glassy SiMgO<sub>x</sub> (Si:Mg = 72:28) | r2SCAN+rVV10 (remark: a learned potential made the glass) | material density: 2.496 g cm⁻³ | E-modulus: 77.4 GPa | average cation CN: 4.13 | avg. bond length: 1.742 Å | energy of formation: -2.96 eV per atom
glassy Ge–Te–Se (42 at.% Ge, 38 at.% Te and 20 at.% Se) | r²SCAN (remark: a learned potential made the glass) | low-frequency dielectric constant: 21.8
glassy Ge–Se (33.5 at.% Ge and 66.5 at.% Se) | r2SCAN+D3 (remark: a learned potential made the glass) | ΔE<sub>f</sub>: -0.174 eV per atom
glassy Ge–Te–Se (25 at.% Ge, 36 at.% Te and 39 at.% Se) | r2SCAN with HSE06's shift (remark: a learned potential made the glass) | index of refraction at 1550 nm: 3.127
amorphous Hf50Ti50 oxide | r²SCAN (remark: a learned potential made the glass) | low-frequency dielectric constant: 24.5
glassy AlTaO<sub>x</sub> (Al:Ta = 55:45) | HSE06 (remark: a learned potential made the glass) | calculated bandgap with tail states: 5.04 eV
glassy Sb–Se (56 at.% Sb and 44 at.% Se) | r2SCAN+rVV10 (remark: a learned potential made the glass) | material density: 5.541 g cm⁻³ | E-modulus: 23.8 GPa | mean coordination number: 2.70 | avg. bond length: 2.730 Å | energy of formation: -0.0908 eV per atom
glassy Hf-Al-O-N (cation ratio Hf:Al = 77:23, N/(N+O) = 0.43) | r2SCAN+rVV10 (remark: a learned potential made the glass) | material density: 8.873 g cm⁻³ | E-modulus: 166 GPa | average cation CN: 5.65 | avg. bond length: 2.088 Å | energy of formation: -2.73 eV per atom